## zinc-blende GaAs (space group F-43m), -1.5% uniaxial strain along [110], other dimensions held
r²SCAN results
ΔE vs. the undeformed cell: 2.479 meV atom⁻¹
axial stress under uniaxial loading (tensile positive): -2.237 GPa

## hexagonal close-packed Ag, +1% biaxial strain in the (0001) plane, other dimensions held
PET-MAD-S 1.6 (machine-learned potential) results
ΔE vs. the undeformed cell: 2.060 meV atom⁻¹
avg. in-plane stress (+ = tension): 1.828 GPa

## ceria (CeO2) (space group Fm-3m), +1.5% biaxial strain in the (001) plane, other dimensions held
r²SCAN results
ΔE vs. the undeformed cell: 7.470 meV atom⁻¹
avg. in-plane stress (+ = tension): 6.594 GPa

## Li2O (space group Fm-3m), +2.4% biaxial strain in the (111) plane, other dimensions held
GGA-PBEsol results
ΔE vs. the undeformed cell: 4.657 meV atom⁻¹
avg. in-plane stress (+ = tension): 4.412 GPa

## Na2HgO2 (space group I4/mmm), -4.5% biaxial strain in the (001) plane
PBE+D3(BJ) results
ΔE vs. the undeformed cell: 22.79 meV atom⁻¹
avg. in-plane stress (+ = tension): -5.667 GPa

## 6H-SiC (space group P63mc), +2.4% biaxial strain in the (11-20) plane
MEAM (force field) results
ΔE vs. the undeformed cell: 17.43 meV atom⁻¹
avg. in-plane stress (+ = tension): 10.96 GPa

## BN (space group Fmm2), +0.5% biaxial strain in the (010) plane
rev-vdW-DF2 results
ΔE vs. the undeformed cell: 1.435 meV atom⁻¹
avg. in-plane stress (+ = tension): 5.222 GPa

## zinc-blende ZnS (space group F-43m), +2% biaxial strain in the (001) plane, other dimensions held
Stillinger-Weber (force field) results
ΔE vs. the undeformed cell: 7.483 meV atom⁻¹
avg. in-plane stress (+ = tension): 2.906 GPa

## Pt2Al3 (space group P-3m1), +3% biaxial strain in the (0001) plane
MEAM (force field) results
ΔE vs. the undeformed cell: 27.55 meV atom⁻¹
avg. in-plane stress (+ = tension): 8.599 GPa

## InGaAlP3 (space group P3m1), +0.8% uniaxial strain along [0001]
PET-OMAD-S+D3(BJ) (machine-learned potential) results
ΔE vs. the undeformed cell: 0.580 meV atom⁻¹
axial stress under uniaxial loading (tensile positive): 1.066 GPa

## zinc-blende BP (space group F-43m), +1% uniaxial strain along [111]
GFN1-xTB (tight binding) results
ΔE vs. the undeformed cell: 1.325 meV atom⁻¹
axial stress under uniaxial loading (tensile positive): 3.522 GPa

## fluorite CdF2 (space group Fm-3m), -0.8% biaxial strain in the (001) plane
GGA-PBEsol results
ΔE vs. the undeformed cell: 1.071 meV atom⁻¹
avg. in-plane stress (+ = tension): -1.598 GPa